Calculated properties

## Ru3MnV2 (P4/mmm)
PBEsol+SOC results
remark: not the ground state
average DOS within approximately ±0.4 eV of the Fermi level: 0.960 states/eV per atom
largest atomic spin magnetic moment: 3.359 Bohr magnetons
largest single-atom μ_orb (magnitude): 0.018 Bohr magnetons

## Au4Pt5 (I4/mmm)
DFT (PBEsol) results
average DOS within approximately ±0.4 eV of the Fermi level: 0.911 states/eV per atom

## ZrCo2Sn (I4/mmm)
BEEF-vdW results
average DOS within approximately ±0.4 eV of the Fermi level: 0.360 states/eV per atom
spin polarization near the Fermi level: 34.82 %
largest atomic spin magnetic moment: 1.104 Bohr magnetons

## W2TaN3 (P31m)
rev-vdW-DF2 results
average DOS within approximately ±0.4 eV of the Fermi level: 0.551 states/eV per atom

## Sn2GePb9 (P3m1)
r²SCAN+rVV10 results
average DOS within approximately ±0.4 eV of the Fermi level: 0.311 states/eV per atom

## Zr4Ti3HfN2 (Fmmm)
DFT (PBEsol) results
average DOS within approximately ±0.4 eV of the Fermi level: 0.935 states/eV per atom
shear modulus (VRH average): 77.09 GPa
Young's modulus (Voigt–Reuss–Hill average): 197.9 GPa
maximum zone-centre phonon frequency ω_max of the modelled cell: 543.4 cm^-1
energy of mixing ΔE_mix (reference states: Hf2Zr2N and Ti2Zr2N, both in space group P4/mmm): 5.879 meV per atom
isotropic Poisson ratio (VRH): 0.283

## Sn5Ge4Pb3 (Cm)
r2SCAN meta-GGA results
average DOS within approximately ±0.4 eV of the Fermi level: 0.162 states/eV per atom

## ordered Ba0.375Sr0.625Pb2 (Pm)
DFT (PBEsol) results
average DOS within approximately ±0.4 eV of the Fermi level: 0.474 states/eV per atom

## Al2Ag4Y5Gd (I4/mmm)
r2SCAN meta-GGA results
average DOS within approximately ±0.4 eV of the Fermi level: 0.641 states/eV per atom
spin polarization near the Fermi level: 13.11 %
maximum zone-centre phonon frequency ω_max of the modelled cell: 261.9 cm^-1
largest atomic spin magnetic moment: 7.256 Bohr magnetons
energy of mixing ΔE_mix (reference states: Y3Ag2Al and Gd3Ag2Al, both in space group P4/mmm): 1.810 meV per atom

## Sn2C (I-4m2)
HSE06 hybrid DFT results
average DOS within approximately ±0.4 eV of the Fermi level: 0.254 states/eV per atom

## ZrAgIn (Cmcm)
optB88-vdW results
average DOS within approximately ±0.4 eV of the Fermi level: 0.702 states/eV per atom

## PbSnGeCSi8 (P1)
r2SCAN meta-GGA results
average DOS within approximately ±0.4 eV of the Fermi level: 0.092 states/eV per atom
maximum zone-centre phonon frequency ω_max of the modelled cell: 688.8 cm^-1
energy of mixing ΔE_mix (reference states: SnPbGe2Si8 and SnPbC2Si8, both in space group P1): 20.65 meV per atom

## AuAg2Pd6Lu3 (C2/m)
DFT (PBEsol) results
average DOS within approximately ±0.4 eV of the Fermi level: 0.316 states/eV per atom
shear modulus (VRH average): 56.76 GPa
Young's modulus (Voigt–Reuss–Hill average): 150.8 GPa
maximum zone-centre phonon frequency ω_max of the modelled cell: 180.7 cm^-1
energy of mixing ΔE_mix (reference states: LuPd2Ag and LuPd2Au, both in space group P4/mmm): -0.836 meV per atom
isotropic Poisson ratio (VRH): 0.329

## BaMg3La2 (P4/mmm)
DFT-LDA results
average DOS within approximately ±0.4 eV of the Fermi level: 1.038 states/eV per atom

## HgZnAg8Ca2 (P-6m2), on the lattice of Sr2Ag8ZnHg
DFT (PBEsol) results
average DOS within approximately ±0.4 eV of the Fermi level: 0.376 states/eV per atom

## RbCsO2Cl (Cm)
r2SCAN meta-GGA results
remark: doubtful: the average over energy may be far from the value at the Fermi level itself, and can even change the other way
average DOS within approximately ±0.4 eV of the Fermi level: 1.064 states/eV per atom

## TaMo2 (P4/mmm)
WC results
average DOS within approximately ±0.4 eV of the Fermi level: 0.552 states/eV per atom

## Ti2CN (P3m1)
r²SCAN+SOC results
average DOS within approximately ±0.4 eV of the Fermi level: 0.299 states/eV per atom

## Mo3NiSe8 (R-3)
PBEsol+SOC results
remark: doubtful
average DOS within approximately ±0.4 eV of the Fermi level: 0.578 states/eV per atom
largest atomic spin magnetic moment: 1.392 Bohr magnetons
largest single-atom μ_orb (magnitude): 0.062 Bohr magnetons

## Hf2SiPTe2 (P-4m2)
HSE06+D3(BJ) results
average DOS within approximately ±0.4 eV of the Fermi level: 0.192 states/eV per atom

## CrMo2Ir6Zn3 (Cmmm)
DFT (PBEsol) results
average DOS within approximately ±0.4 eV of the Fermi level: 0.586 states/eV per atom

## Mo3HfS6Te2 (P3m1)
HSE06+D3(BJ) results
average DOS within approximately ±0.4 eV of the Fermi level: 0.118 states/eV per atom

## ordered VMo0.25W0.75 (Fmmm)
HSEsol results
average DOS within approximately ±0.4 eV of the Fermi level: 0.721 states/eV per atom
maximum zone-centre phonon frequency ω_max of the modelled cell: 320.9 cm^-1
energy of mixing ΔE_mix (reference states: VMo and VW, both in space group Cmmm): 1.018 meV per atom

## GaLa2MgN (P4/mmm)
r2SCAN meta-GGA results
average DOS within approximately ±0.4 eV of the Fermi level: 0.406 states/eV per atom
maximum zone-centre phonon frequency ω_max of the modelled cell: 449.5 cm^-1

## Al6IrAgNi2Pt2 (I4mm)
LAK results
average DOS within approximately ±0.4 eV of the Fermi level: 0.316 states/eV per atom

## Ti2ZnAl3 (P63/mmc)
WC results
average DOS within approximately ±0.4 eV of the Fermi level: 0.670 states/eV per atom

## Co3FeS4 (I-42m)
PBEsol+SOC results
average DOS within approximately ±0.4 eV of the Fermi level: 0.964 states/eV per atom
largest atomic spin magnetic moment: 0.004 Bohr magnetons

## Ag8Au3Cu (C2/m)
r²SCAN+D3(BJ)+SOC results
average DOS within approximately ±0.4 eV of the Fermi level: 0.244 states/eV per atom

## Re2Ta2S7Se (P3m1)
r²SCAN-L results
average DOS within approximately ±0.4 eV of the Fermi level: 0.618 states/eV per atom
spin polarization near the Fermi level: 15.93 %
largest atomic spin magnetic moment: 0.688 Bohr magnetons

## LiCoBr4 (I-4)
DFT-LDA results
average DOS within approximately ±0.4 eV of the Fermi level: 0.577 states/eV per atom
largest atomic spin magnetic moment: 2.410 Bohr magnetons

## Pd3NiV8 (C2/m)
DFT (PBEsol) results
average DOS within approximately ±0.4 eV of the Fermi level: 1.030 states/eV per atom
shear modulus (VRH average): 62.02 GPa
Young's modulus (Voigt–Reuss–Hill average): 169.6 GPa
maximum zone-centre phonon frequency ω_max of the modelled cell: 308.6 cm^-1
energy of mixing ΔE_mix (reference states: V2Pd and V2Ni, both in space group Fmmm): 6.305 meV per atom
isotropic Poisson ratio (VRH): 0.367

## PtPd2Te3Se3 (R3)
TM results
average DOS within approximately ±0.4 eV of the Fermi level: 0.411 states/eV per atom
energy of mixing ΔE_mix (reference states: PdTeSe and PtTeSe, both in space group P3m1): 2.410 meV per atom